According to r²SCAN+rVV10, HfAcCsS₄ [P2₁/m, #11] has a principal component of the electric field gradient at the hafnium site of -18.6 ×10²¹ V/m², a η of the EFG at Hf of 0.21, a magnitude of the Hf quadrupole coupling constant of 1512 MHz and a max. NQR freq. (Hf) of 323 MHz.
According to HSE06, Cu₂Y₂O₅ [Pna2₁, #33] has a max. abs. magnetic moment per Cu atom (within atomic spheres) of 0.71 μ_B and a max. abs. magnetic moment per O atom (within atomic spheres) of 0.14 μ_B.
At the r2SCAN level, Zn₃AgCa₃ [C2/m, #12] shows a distance between nearest zinc atoms of 2.55 Å, a shortest Ag–Zn distance of 2.62 Å and a shortest Ca–Zn distance of 3.13 Å.
At the r2SCAN level, GaNb₃C₂ [P6₃/mmc, #194] shows an absorptive part of the interband relative permittivity at 3 eV of 15 and an absorptive part of the interband relative permittivity at 5 eV of 11.
According to r2SCAN, In₂Sc₅Te₂ [Cmce, #64] has a formation energy of -0.87 eV atom⁻¹.
At the r2SCAN level, In₂Zn₂Sr₃ [C2/m, #12] shows an elastic constant C46 of 0.7 GPa.
At the r2SCAN level, YAu2Si2 [I4/mmm] shows a (ρλ)_max (worst transport axis) of 18.3 ×10⁻¹⁶ Ω m².
According to r2SCAN, AuSc₆P₂Se₃ [C2/m, #12] has an orbital-resolved DOS at EF for Sc 3d (eV⁻¹ per Sc atom) of 0.78, an orbital-resolved DOS at EF for Au 5d (eV⁻¹ per Au atom) of 0.056, an orbital-resolved DOS at EF for P 3p (eV⁻¹ per P atom) of 0.061 and an orbital-resolved DOS at EF for Se 4p (eV⁻¹ per Se atom) of 0.080.
At the r2SCAN level, Ir₅NiY₆ [Cmmm, #65] shows a plasma energy ħω_p of 4.14 eV, a root-mean-square Fermi velocity of 6.09 ×10⁵ m/s, a bulk resistivity × electron mean free path of 19.0 ×10⁻¹⁶ Ω m², an ωp,min of 4.07 eV, a maximum plasma frequency of 4.22 eV and a resistivity scaling figure of merit ρλ for the best axis of 17.7 ×10⁻¹⁶ Ω m².
According to r²SCAN+U, MoMnF₆ [R3̄, #148] has an onset of opposite-spin states below the top of the valence band of 0.03 eV and an energy of the other spin channel's band edge above the conduction band minimum of 1.13 eV.
At the r2SCAN level, ScCu8 [I4/mmm] shows a real part of the dielectric function at 633 nm of -9.3 and an imaginary relative permittivity (2nk) at 633 nm of 10.
At the r²SCAN shifted to the HSE06 gap level, Hg3ZrS2F6 [P-3m1] shows a n(0) of 1.91, a high-frequency dielectric constant ε∞ of 3.66, a real refractive index (589 nm) of 1.96, a double refraction at long wavelengths of 0.132, a birefringence at 589 nm of 0.147 and an Abbe coefficient of 27.
According to r2SCAN, ZnAg₂Ba₃ [Pnma, #62] has a plasma energy ħω_p of 1.92 eV, a root-mean-square Fermi velocity of 2.68 ×10⁵ m/s, a bulk resistivity × electron mean free path of 39.2 ×10⁻¹⁶ Ω m², an ωp,min of 1.57 eV, a maximum plasma frequency of 2.43 eV and a resistivity scaling figure of merit ρλ for the best axis of 27.8 ×10⁻¹⁶ Ω m².
According to r²SCAN+rVV10 shifted to the HSE06 gap, C16H15N3 [P-1] has a refractive index n for 589 nm light polarised at 46° to the c axis of 1.58, an index of refraction at 41° to the b-axis for a wavelength of 589 nm of 2.10 and a n (λ = 589 nm, E at 40° to a) of 2.16.
At the r²SCAN+rVV10 shifted to the HSE06 gap level, Ag4SeS [I41md] shows a theoretical absorption onset relative to the band gap of 1.16 eV, an E_onset (direct absorption, α = 10/μm) of 2.68 eV, a direct optical absorption coefficient α at λ = 589 nm of 1.2 per μm and a photovoltaic efficiency limit of a 0.5 μm film from direct optical transitions of 8.4 %.
At the r2SCAN level, Ga₂RuV₅ [P4̄m2, #115] shows a per-atom electron population of the occupied V(3d) states of 4.0, an occupied V 3d band center relative to the Fermi level of -1.51 eV, a per-atom electron population of the occupied Ru(4d) states of 7.3, an occupied Ru 4d band center relative to the Fermi level of -2.85 eV, a per-atom electron population of the occupied Ga(4s) states of 1.2 and an occupied Ga 4s band center relative to the Fermi level of -7.37 eV.